trigonal Zn₂CdMgO₄ (P3m1, no. 156), (0001)-plane biaxial strain: -1.5% / PBEsol / lattice constant a 3.266 Å / lattice constant c 10.98 Å / density 5.427 g/cm³ / mean distance to the nearest neighbour 1.984 Å / shortest distance from Cd to its first shell of neighbours 2.145 Å / longest distance from Cd to its first shell of neighbours 2.201 Å
trigonal Pb₃STe₂ (P3̄m1, no. 164) / PBE / lattice constant a 4.507 Å / lattice constant c 11.06 Å / density 7.759 g/cm³ / mean distance to the nearest neighbour 3.156 Å